Computed values

1. Ca2RuSi2 [C2/m], (010) surface, 8.5 Å film: r²SCAN surface energy per unit area 1.3 J/m2
2. RuIr₄Co₃ [P4/mmm, #123], (110) surface, 9.3 Å thick: N12 magnetization M 0.5 Bohr magnetons per atom
3. Gd₃Pd₃CdSn₂ [Amm2, #38]: HSE (remark: doubtful) alloy formation enthalpy from the P6̄2m parent compounds GdPdSn and GdPdCd 10.70 meV/atom
4. Pt₄Zn₃Ga [I4/mmm, #139], (100) surface, 10.0 Å thick: HSE (remark: doubtful: it includes the strain energy of another functional's geometry) surface energy per unit area 1.7 J/m2